First-principles data

Li<sub>3</sub>Y<sub>3</sub>Pd<sub>2</sub>PtSi<sub>3</sub> in Cm, #8, Cm-ordered | HSE06 | calculated bandgap energy 0.99 eV